First-principles data

| compound | theory | elastic stiffness constant C44 [GPa] | Poisson's ratio (Voigt–Reuss–Hill average) | empirically estimated Vickers hardness [GPa] | isotropic aggregate VP [km/s] | transverse elastic wave velocity in the polycrystal [km/s] | Debye temperature from elastic constants [K] | lab value |
|---|---|---|---|---|---|---|---|---|
| w-BN | PET-OMAD-S (machine-learned potential) | 313.9 | 0.129 | 54.45 | 15.53 | 10.14 | 1834 | Knoop hardness = 34 GPa (wurtzite (w-BN)), longitudinal speed of sound = 16000 m/s (wurtzite, orientational average, inelastic X-ray scattering), transverse speed of sound = 11450 m/s (wurtzite, orientational average, inelastic X-ray scattering), Debye temperature = 1460 K (w-BN (wurtzite)); BN (cubic, F-43m): Poisson's ratio = 0.12 (polycrystal, 298 K) |